Simulation summary

Compound  Symmetry  Theory  Remark  Density of electronic states g(E) within roughly 0.2 eV on either side of the Fermi level [states/eV per atom]  Mean magnitude of the group velocity on the Fermi surface [10⁵ m/s]
InNb3  P4/mmm  DFT (PBEsol)  doubtful  0.642  3.093
ruthenium monosilicide  P4/nmm  MS2  -  0.460  3.775